DFT results

Pb2HfSnO6 (Imm2, No. 44), on the lattice of Pb2HfTiO6 by mBJ -> calculated smallest direct gap 2.726 eV
Ag2ZnSiO4 (Pc, No. 7), +3% biaxial strain in the (001) plane by PBEsol (remark: without LO-TO splitting) -> top zone-centre optical mode 887 cm⁻¹
MgZn3Se2Te2 (P3m1), -3.6% biaxial strain in the (0001) plane by GW (G0W0 from r2SCAN) -> calculated smallest direct gap 1.922 eV
Sr2AlFeO6 (Fm-3m, No. 225) by BEEF-vdW (remark: not the ground state) -> net spin moment 0.3 μB/atom
Ti4O (Pm-3m, No. 221) by r2SCAN+rVV10 -> average volume per atom 14 Å3/atom
SrNbO2 (R-3m) by PBEsol -> D_calc 6.927 g/cc, nearest-neighbor distance averaged over all atoms 2.290 Å, lattice constant a 3.232 Å, lattice constant c 16.89 Å, ⟨d⟩ from the Nb site to its 6 NNs 2.239 Å
KNaMgZnP2 (Pmm2) by mBEEF -> average volume per atom 22 Å3/atom
SnGeSi (P-3m1, No. 164) by SCAN+rVV10 -> electronic DOS in a window of about ±0.2 eV centered on the Fermi energy 0.031 states/eV per atom
Zr4Te3Se (C2, No. 5) by PBEsol -> formation energy -1.1 eV per atom
MnFeAl2 (P4/mmm) by MN12-SX -> calculated band-gap energy 0.0 eV
V3Mo3Au2 (R32, No. 155) by r2SCAN (remark: doubtful) -> electronic DOS in a window of about ±0.2 eV centered on the Fermi energy 0.870 states/eV per atom
InGa2Sn (P4/mmm, No. 123) by HSE06 -> electronic DOS in a window of about ±0.2 eV centered on the Fermi energy 0.402 states/eV per atom, single-crystal elastic constant C11 57.94 GPa, single-crystal elastic constant C12 38.12 GPa, single-crystal elastic constant C13 35.98 GPa, single-crystal elastic constant C33 93.90 GPa, single-crystal elastic constant C44 -0.12 GPa
KBiTe2 (R-3m, No. 166) by PBEsol -> lowest Γ-point phonon frequency excluding acoustic modes (imaginary reported as negative) 69.18 cm⁻¹, isotropic average of the lattice thermal conductivity tensor at 300 K 1.812 W m⁻¹ K⁻¹, in-plane (⊥ c) lattice thermal conductivity at 300 K 2.059 W m⁻¹ K⁻¹, κL along the c axis at 300 K 1.319 W m⁻¹ K⁻¹, mean κ_lat of the monoisotopic crystal at T = 300 K 1.828 W m⁻¹ K⁻¹
Hf2Cr3Mn (R-3m, No. 166), +2.4% uniaxial strain along [11-20] by r2SCAN -> avg. transverse strain εT -0.763 %
Cs2SnS2O8 (R-3m) by HSE06+BSE -> ground-state direct-exciton binding energy 1.007 eV, photon energy of the first optically allowed exciton resonance 4.311 eV, real part of the complex refractive index at 589 nm with excitonic effects 1.900
Pd4GeSi (P4mm) by r2SCAN -> D_calc 9.684 g/cc, nearest-neighbor distance averaged over all atoms 2.384 Å, lattice constant a 3.778 Å, lattice constant c 6.324 Å, average distance from the Pd site to its first coordination shell 2.733 Å